Computed values

tungsten on the hafnium site near the interface of a-HfO2 on a-SiO2, site in the amorphous HfO2 film, 0.3 Å off interface 2, CN = 7 (O); HSE06 (remark: one site in one model; not converged with the cell's size; this method missed its lab check; includes rebonding); vertical charge transition level above the VBM of amorphous HfO2 (charge +2 → +1): 4.51 eV; ionic relaxation energy in charge state +1 after a vertical transition from charge state +2: 1.95 eV; vertical charge transition level above the VBM of amorphous HfO2 (charge +1 → +2): 1.05 eV; ionic relaxation energy in charge state +2 after a vertical transition from charge state +1: 1.52 eV; mass-weighted distortion ΔQ (+2/+1): 20.5 amu^½ Å